rev-vdW-DF2//r2SCAN+rVV10 gives the reaction WF6 → WF5* + F* at a full inhibitor layer of butanethiol (bound by BuSH → C4H9S* + ½ H2; 6.1 per nm²) on clean tungsten (110) surface (1.48 nm² cell) (remark: not checked against measurements; its electronic state is in doubt; the inhibitors move aside, over an unknown barrier; the top may be a constrained point on the way into the layer) a transition-state energy (relative to the separated reactants) of 2.53 eV and a shift of the transition-state energy by the inhibitor (inhibited less uninhibited surface, each at its best site) of 4.10 eV.
transition-state theory on optB88-vdW//r2SCAN+rVV10 predicts that the reaction [C6H5N]H* + Hf(NMe2)4 → [C6H5N]Hf(NMe2)3* + HNMe2 (Hf(NMe2)4 = tetrakis(dimethylamido)hafnium) at a full inhibitor layer of aniline (bound by aniline → C6H6N* + ½ H2; 3.9 per nm²), less one molecule per cell, on (110)-oriented Mo with a (2×1) superstructure of O in threefold hollows (one O per two surface Mo atoms) (1.82 nm² cell, gas at 10 Pa) (remark: not checked against measurements; from a constrained structure, not a true saddle; with estimated vibrations) has a log10 of the net rate per site in s⁻¹, ignoring competing reactions (150 °C) of -17.0, a log10 of the net rate per site in s⁻¹, ignoring competing reactions (250 °C) of -15.2 and a log10 of the net rate per site in s⁻¹, ignoring competing reactions (350 °C) of -13.9.
rev-vdW-DF2//r2SCAN+rVV10 gives the reaction O-H* + Cu(hfac)2 → O-Cu(hfac)* + Hhfac (Cu(hfac)2 = bis(hexafluoroacetylacetonato)copper) at a full inhibitor layer of (dimethylamino)trimethylsilane (bound by SiMe3(NMe2) + H* → SiC3H9* + C2H7N; 2.8 per nm²) on a-SiO₂ (4.1 OH/nm²) (1.45 nm² cell) (remark: not checked against measurements; crowded by its periodic images; one patch of a glass that a learned potential made; the slab has a lower form) an activation barrier (from the adsorbed state) of 2.32 eV.
ωB97M-V//r2SCAN+rVV10 gives the reaction OctPO3H2 → C8H18O3P* + H* (by O-H scission; OctPO3H2 = octylphosphonic acid) on a-HfO₂ (6.7 OH/nm²) (2.39 nm² cell) (remark: not checked against measurements; one patch of a glass that a learned potential made) a reaction energy (from the separated reactants to the adsorbed products) of -2.90 eV.
transition-state theory on r2SCAN+rVV10 gives the reaction MoCl5 → MoCl5* (between the inhibitors) at a full inhibitor layer of bis(dimethylamino)dimethylsilane (bound by SiMe2(NMe2)2 + H* → SiC4H12N* + C2H7N; 1.8 per nm²) on a-Al₂O₃ (7.2 OH/nm²) (1.11 nm² cell, gas at 10 Pa) (remark: not checked against measurements; from a constrained structure, not a true saddle; one patch of a glass that a learned potential made; the slab has a lower form; the top may be a constrained point on the way into the layer; with estimated vibrations) a Arrhenius activation energy of the reaction from the adsorbed state (400 °C) of 0.20 eV, a log10 of the reverse rate constant in s⁻¹ (400 °C) of 2.3 and a log10 of the forward rate per site in s⁻¹, ignoring the reverse reaction (400 °C) of 2.2.
transition-state theory on optB88-vdW//r2SCAN+rVV10 gives the reaction C5HF6O2* + H2 → Hhfac + H* at a full inhibitor layer of hexafluoroacetylacetone (enol) (bound by Hhfac → C5HO2F6* + ½ H2; 2.8 per nm²) on clean TiN(100) (1.78 nm² cell, gas at 10 Pa) (remark: r2SCAN+rVV10 missed its lab check on layers' densities and losses; a higher saddle may lie on the way; an unconfirmed saddle; an upper limit; its electronic state is in doubt) a Arrhenius activation energy of the reaction from the adsorbed state (250 °C) of 1.65 eV, a log10 of the rate constant of the reaction from the adsorbed state in s⁻¹ (250 °C) of -3.8 and a log10 of the reaction probability per collision (250 °C) of -22.8.
transition-state theory on HSE06-D3(BJ)//r2SCAN+rVV10 gives the reaction O-H* + Ru(EtCp)(dmpd) → O-Ru(dmpd)* + EtCpH (Ru(EtCp)(dmpd) = (2,4-dimethylpentadienyl)(ethylcyclopentadienyl)ruthenium) on a-Ta₂O₅ (4.7 OH/nm²) (1.27 nm² cell, gas at 10 Pa) (remark: r2SCAN+rVV10 missed its lab check on sticking probabilities; one patch of a glass that a learned potential made; the product can fall back, so it assumes a further step that takes 1 s; the saddle may be that of another motion; the slab has a lower form) a log10 of the net rate per site in s⁻¹, ignoring competing reactions (150 °C) of -12.0, a log10 of the net rate per site in s⁻¹, ignoring competing reactions (250 °C) of -8.3, a log10 of the net rate per site in s⁻¹, ignoring competing reactions (350 °C) of -6.0 and a log10 of the net rate per site in s⁻¹, ignoring competing reactions (450 °C) of -4.7.
transition-state theory on ωB97M-V//r2SCAN+rVV10 gives the reaction [C4H9S]* + HfCl4 → Cl* + [C4H9S]HfCl3 at a full inhibitor layer of butanethiol (bound by BuSH + NH2* → C4H9S* + NH3; 3.4 per nm²) on (2×1)-reconstructed Si(100) with each dimer capped by one NH₂ and one H (NH₂ groups all on the same side of the row) (1.18 nm² cell, gas at 10 Pa) (remark: not checked against measurements; an unconfirmed saddle; with estimated vibrations) a Arrhenius activation energy of the reaction from the adsorbed state (250 °C) of 1.44 eV, a log10 of the rate constant of the reaction from the adsorbed state in s⁻¹ (250 °C) of -0.8, a log10 of the reverse rate constant in s⁻¹ (250 °C) of 6.8 and a log10 of the reaction probability per collision (250 °C) of -8.7.
RPBE//r2SCAN+rVV10 gives the reaction MoF6 → MoF5* + F* on clean ruthenium (101̄0) surface (0.92 nm² cell) (remark: r2SCAN+rVV10 missed its lab check on barriers; its electronic state is in doubt; r2SCAN+rVV10's magnetism here may be an artefact) an activation barrier (from the adsorbed state) of 0.02 eV and a transition-state energy (relative to the separated reactants) of -1.12 eV.
transition-state theory on r2SCAN+rVV10 gives the reaction N-[C6H12BO2]* + Ru(EtCp)2 → N-Ru(EtCp)* + [C6H12BO2]EtCp (Ru(EtCp)2 = bis(ethylcyclopentadienyl)ruthenium) at a full inhibitor layer of pinacolborane (bound by HBpin + H* → BC6H12O2* + H2; 1.7 per nm²) on a-Si₃N₄ with an areal density of 4.3 per nm² for NH₂ and 4.3 per nm² for NH (1.16 nm² cell, gas at 10 Pa) (remark: not checked against measurements; from a constrained structure, not a true saddle; its edge-sharing tetrahedra may be unusually reactive; one patch of a glass that a learned potential made; the final products' energy is unknown; the slab has a lower form; with estimated vibrations) a log10 of the net rate per site in s⁻¹, ignoring competing reactions (150 °C) of -66.9, a log10 of the net rate per site in s⁻¹, ignoring competing reactions (250 °C) of -54.4 and a log10 of the net rate per site in s⁻¹, ignoring competing reactions (350 °C) of -45.9.
r2SCAN+rVV10 predicts that the reaction C2H5O* + H2 → EtOH + H* at a full inhibitor layer of ethanol (bound by EtOH → C2H5O* + ½ H2; 5.4 per nm²) on clean cobalt (0001) surface (1.47 nm² cell) has a H-O distance at the transition state (a bond that the reaction forms) of 1.29 Å, a H-H distance at the transition state (a bond that the reaction breaks) of 1.00 Å, a O-Co distance at the transition state (a bond that the reaction breaks, shortest of 3) of 2.08 Å, a O-Co distance at the transition state (a bond that the reaction breaks, longest of 3) of 2.96 Å, a lower bound on the transition state's imaginary frequency of 976 cm-1 and a zero-point correction to the transition-state energy (relative to the separated reactants) of 0.05 eV.
optB88-vdW//r2SCAN+rVV10 gives tricarbonyl(trimethylenemethane)ruthenium adsorbed on Cu(100), with half a layer of Cl in fourfold hollows (c(2×2)) (1.01 nm² cell) (remark: not checked against measurements) a molecular adsorption energy (negative if bound) of -0.56 eV.
transition-state theory on HSE06-D3(BJ)//r2SCAN+rVV10 gives the reaction Ge-H* + RuO4 → Ge-(RuO4·H)* on Si₀.₅Ge₀.₅(100) surface in which each Si–Ge dimer has OH on Si and H on Ge, with the OH alternating between the two sides of the row (1.22 nm² cell, gas at 10 Pa) (remark: r2SCAN+rVV10 missed its lab check on sticking probabilities; a lower, reacted state exists; its electronic state is in doubt; one random arrangement of the alloy) a log10 of the reverse rate constant in s⁻¹ (250 °C) of -17.6 and a log10 of the reaction probability per collision (250 °C) of 0.0.
transition-state theory on optB88-vdW//r2SCAN+rVV10 (no better than guessing on published processes) gives the initial uptake of WCl5 with no inhibitor on TiN(111), with a full layer of O in the places of the next N, and H on one O in three versus amorphous SiO2 with 4.1 OH per nm² (precursor at 10 Pa) (remark: r2SCAN+rVV10 missed its lab check on sticking probabilities; first steps on ideal surfaces, not a film's selectivity; one patch of a glass that a learned potential made; the slab has a lower form; this approach missed its lab check on selectivity; uptake on oxidised TiN may be too low) a log10 of the uptake rate on oxidised TiN over that on SiO2 (250 °C) of -1.3, a log10 of the uptake rate on oxidised TiN over that on SiO2 (400 °C) of -1.5 and a log10 of the uptake rate on oxidised TiN over that on SiO2 (550 °C) of -1.4.
transition-state theory on optB88-vdW//r2SCAN+rVV10 gives tetrakis(dimethylamido)zirconium adsorbed on amorphous-like RuO₂ layer on Ru(0001) with 3.8 surface OH per nm² (modelling Ru's native oxide) (1.57 nm² cell) (remark: not checked against measurements; includes a change of the surface's moments; includes a rearrangement of the surface; its electronic state is in doubt; one patch of a glass that a learned potential made) a Arrhenius activation energy of molecular desorption (250 °C) of 3.30 eV, a log10 of the rate constant of molecular desorption in s⁻¹ (150 °C) of -16.4, a log10 of the rate constant of molecular desorption in s⁻¹ (250 °C) of -8.9, a log10 of the rate constant of molecular desorption in s⁻¹ (350 °C) of -3.8 and a log10 of the rate constant of molecular desorption in s⁻¹ (450 °C) of -0.1.
transition-state theory on rev-vdW-DF2//r2SCAN+rVV10 gives the reaction Hf(NMe2)4 → C8H23HfN4* + H* (by C-H scission; Hf(NMe2)4 = tetrakis(dimethylamido)hafnium) at a full inhibitor layer of butanethiol (bound by BuSH → C4H9S* + ½ H2; 7.0 per nm²) on clean rhodium (111) surface (0.99 nm² cell, gas at 10 Pa) (remark: not checked against measurements; a surface atom is drawn up, over an unknown barrier; from a constrained structure, not a true saddle; its electronic state is in doubt; r2SCAN+rVV10's magnetism here may be an artefact; with estimated vibrations) a log10 of the rate constant of the reaction from the adsorbed state in s⁻¹ (250 °C) of -63.4.
rev-vdW-DF2//r2SCAN+rVV10 gives the reaction Ru(chd)(CO)3 → Ru(chd)(CO)2* + CO (Ru(chd)(CO)3 = tricarbonyl(1,3-cyclohexadiene)ruthenium) on amorphous WO₃, OH coverage 4.1 nm⁻² (native WOx model) (1.46 nm² cell) (remark: not checked against measurements; one patch of a glass that a learned potential made) a reaction energy (from the separated reactants to the adsorbed products) of 0.58 eV, a reaction energy (from the separated reactants to the separated products) of 0.79 eV and a desorption energy of the gaseous product of 0.21 eV.